Simulation summary

SrNiO3 (R-3m, No. 166)
functional: r²SCAN
magnetic moment: 0.0 μB/atom

Sc3TlC (Pm-3m)
functional: PBE
magnetic moment: 0.0 μB/atom

MgCr2O4 (Fd-3m, No. 227)
functional: PBE
magnetic moment: 0.0 μB/atom

ICl (P21/c)
functional: r2SCAN+D4
magnetic moment: 0.0 μB/atom

Rb2Li8Be2O7 (Cm, No. 8)
functional: PBE
magnetic moment: 0.0 μB/atom

Rb3Ni6S8 (Amm2, No. 38)
functional: r2SCAN+rVV10
remark: the magnetic order is undecided
magnetic moment: 0.1 μB/atom

Mo2PdB3 (Cmcm, No. 63)
functional: r²SCAN
magnetic moment: 0.0 μB/atom

Mn7VO12 (C2/c, No. 15)
functional: r2SCAN+U
remark: the magnetic order is undecided
magnetic moment: 1.5 μB/atom

RbAlMo2O8 (C2/m, No. 12)
functional: PBEsol
magnetic moment: 0.0 μB/atom

RbRuO3 (Pm-3m)
functional: r²SCAN
magnetic moment: 0.0 μB/atom

RbLaTe4 (P4/nbm, No. 125)
functional: r²SCAN
magnetic moment: 0.0 μB/atom

KMgBi (P4/nmm, No. 129)
functional: r²SCAN
magnetic moment: 0.0 μB/atom